First-principles data

| compound | system | theory | remark | F passivation (binding) energy vs. interstitial F at 4.5 Å depth in amorphous Si3N4, E_F − E_V = 0 in Si, positive if bound [eV] |
|---|---|---|---|---|
| V_N–F complex near the Si(001)/Si3N4 interface | 2.1 Å into the a-Si3N4 from interface 1 | DFT (r2SCAN) | one site in one model; a lower state of another sort isn't counted; includes a wider rearrangement of the stack; the defect moves or rebonds away from this site; not checked against measurements | 4.45 |